Simulation summary

Crystal; Space group; Theory; Result
NaTlCl2; R-3m; r²SCAN+rVV10; "Cl-site V_zz 0.91 ×10²¹ V/m²; η of the EFG at Cl 0.00; absolute value of the nuclear quadrupole coupling constant of chlorine 1.80 MHz; highest Cl NQR frequency 0.898 MHz"
orthorhombic PtPS; Pbcn; r²SCAN+rVV10; "P-site V_zz -7.55 ×10²¹ V/m²; η of the EFG at P 0.99; S-site V_zz -12.5 ×10²¹ V/m²; η of the EFG at S 1; absolute value of the nuclear quadrupole coupling constant of sulfur 21.0 MHz; highest S NQR frequency 12.1 MHz"
hexagonal La2Fe2I (lanthanum iron iodide); P6_3/mmc; r²SCAN+rVV10; "I-site V_zz 9.85 ×10²¹ V/m²; η of the EFG at I 0.10; absolute value of the nuclear quadrupole coupling constant of iodine 164 MHz; highest I NQR frequency 49.1 MHz"
monoclinic Rb3AlO3 (rubidium aluminum oxide); C2/m; r²SCAN; "Al-site V_zz 2.97 ×10²¹ V/m²; η of the EFG at Al 0.15; absolute value of the nuclear quadrupole coupling constant of aluminum 10.5 MHz; highest Al NQR frequency 3.14 MHz"
(NH4)2PO3F; Pna21; r²SCAN+rVV10; "P-site V_zz 8.41 ×10²¹ V/m²; η of the EFG at P 0.26; F-site V_zz 16.1 ×10²¹ V/m²; η of the EFG at F 0.02"
orthorhombic FeTeSe; Pmn2_1; r²SCAN; "Fe-site V_zz 10.1 ×10²¹ V/m²; η of the EFG at Fe 0.81; Te-site V_zz 57.9 ×10²¹ V/m²; η of the EFG at Te 0.05; Se-site V_zz 31.3 ×10²¹ V/m²; η of the EFG at Se 0.17"
tetragonal HfTiAs (hafnium titanium arsenide); I4/mmm; r²SCAN; "Hf-site V_zz -15.9 ×10²¹ V/m²; η of the EFG at Hf 0.00; absolute value of the nuclear quadrupole coupling constant of hafnium 1297 MHz; highest Hf NQR frequency 278 MHz; Ti-site V_zz -3.34 ×10²¹ V/m²; η of the EFG at Ti 0.00"
monoclinic C4H6ClN3Zn; P2_1/c; r²SCAN+rVV10; "Zn-site V_zz -0.92 ×10²¹ V/m²; η of the EFG at Zn 0.60; absolute value of the nuclear quadrupole coupling constant of zinc 2.71 MHz; highest Zn NQR frequency 0.767 MHz; Cl-site V_zz 12.6 ×10²¹ V/m²; η of the EFG at Cl 0.14"
orthorhombic FrZnSbTe3; Cmcm; r²SCAN+rVV10; "Sb-site V_zz 2.49 ×10²¹ V/m²; η of the EFG at Sb 0.11; absolute value of the nuclear quadrupole coupling constant of antimony 32.7 MHz; highest Sb NQR frequency 9.79 MHz"
orthorhombic Ba3NbAs3O; Pnma; r²SCAN+rVV10; "Nb-site V_zz -4.33 ×10²¹ V/m²; η of the EFG at Nb 0.44; absolute value of the nuclear quadrupole coupling constant of niobium 33.5 MHz; highest Nb NQR frequency 5.50 MHz; O-site V_zz -0.34 ×10²¹ V/m²; η of the EFG at O 0.36"
tetragonal TiPt5As (titanium platinum arsenide); P4/mmm; r²SCAN; "Ti-site V_zz 0.13 ×10²¹ V/m²; η of the EFG at Ti 0.00; absolute value of the nuclear quadrupole coupling constant of titanium 0.794 MHz; highest Ti NQR frequency 0.170 MHz; As-site V_zz 2.01 ×10²¹ V/m²; η of the EFG at As 0.00"
cubic YFe4Sb12 (yttrium iron antimonide); Im-3; r²SCAN; "Y-site V_zz 0.00 ×10²¹ V/m²; Fe-site V_zz 5.42 ×10²¹ V/m²; η of the EFG at Fe 0.00; Sb-site V_zz -17.7 ×10²¹ V/m²; η of the EFG at Sb 0.46; absolute value of the nuclear quadrupole coupling constant of antimony 233 MHz"
tetragonal Ca3FeAlZr2SiO12; I-42d; r²SCAN+U; "Fe-site V_zz -6.17 ×10²¹ V/m²; η of the EFG at Fe 0.42; Al-site V_zz -1.63 ×10²¹ V/m²; η of the EFG at Al 0.46; absolute value of the nuclear quadrupole coupling constant of aluminum 5.77 MHz; highest Al NQR frequency 1.67 MHz"
α-SrGe(PO4)2; -; r²SCAN; "Sr-site V_zz -5.64 ×10²¹ V/m²; η of the EFG at Sr 0.35; absolute value of the nuclear quadrupole coupling constant of strontium 41.6 MHz; highest Sr NQR frequency 6.86 MHz; Ge-site V_zz -3.89 ×10²¹ V/m²; η of the EFG at Ge 0.45"
trigonal WMo3Te4Se4; P3m1; r²SCAN+rVV10; "W-site V_zz -20.4 ×10²¹ V/m²; η of the EFG at W 0.00"
ScMgPd4In2; R-3m; r²SCAN; "Sc-site V_zz 0.11 ×10²¹ V/m²; η of the EFG at Sc 0.00; absolute value of the nuclear quadrupole coupling constant of scandium 0.610 MHz; highest Sc NQR frequency 0.131 MHz; Mg-site V_zz -0.19 ×10²¹ V/m²; η of the EFG at Mg 0.00"
rhombohedral Sc-Ni-Zn compound Sc3NiZn8; R3m; r²SCAN; "Ni-site V_zz 0.51 ×10²¹ V/m²; η of the EFG at Ni 0.00; absolute value of the nuclear quadrupole coupling constant of nickel 2.01 MHz; highest Ni NQR frequency 1.01 MHz"
Tl4CdF6; R-3c; r²SCAN; "Cd-site V_zz 0.186 ×10²¹ V/m²; η of the EFG at Cd 0.00; F-site V_zz 3.85 ×10²¹ V/m²; η of the EFG at F 0.25"
hexagonal Sc-Zr-Al compound Sc5ZrAl3; P6_3/mcm; r²SCAN; "Zr-site V_zz -3.15 ×10²¹ V/m²; η of the EFG at Zr 0.08; absolute value of the nuclear quadrupole coupling constant of zirconium 13.4 MHz; highest Zr NQR frequency 4.02 MHz; Al-site V_zz 0.83 ×10²¹ V/m²; η of the EFG at Al 0.12"
YAg; Pnma; r²SCAN; "Y-site V_zz 4.64 ×10²¹ V/m²; η of the EFG at Y 0.39; Ag-site V_zz -8.29 ×10²¹ V/m²; η of the EFG at Ag 0.39"
rhombohedral K4Y3NpSe8 (potassium yttrium neptunium selenide); R-3m; r²SCAN+rVV10; "Y-site V_zz 1.24 ×10²¹ V/m²; η of the EFG at Y 0.22"
monoclinic LiGeVO5; P2_1/m; r²SCAN; "Li-site V_zz 0.24 ×10²¹ V/m²; η of the EFG at Li 0.47; absolute value of the nuclear quadrupole coupling constant of lithium 0.235 MHz; highest Li NQR frequency 0.122 MHz; Ge-site V_zz -3.52 ×10²¹ V/m²; η of the EFG at Ge 0.81"
tetragonal BaSrCd2F8 (barium strontium cadmium fluoride); I-4; r²SCAN; "Ba-site V_zz 2.09 ×10²¹ V/m²; η of the EFG at Ba 0.00; absolute value of the nuclear quadrupole coupling constant of barium 11.9 MHz; highest Ba NQR frequency 5.97 MHz; Sr-site V_zz 1.66 ×10²¹ V/m²; η of the EFG at Sr 0.00"
monoclinic Na2Mn(CO3)(PO4); P2_1/m; r²SCAN+U; "Na-site V_zz -1.05 ×10²¹ V/m²; η of the EFG at Na 0.79; absolute value of the nuclear quadrupole coupling constant of sodium 2.65 MHz; highest Na NQR frequency 1.45 MHz; Mn-site V_zz 4.04 ×10²¹ V/m²; η of the EFG at Mn 0.03"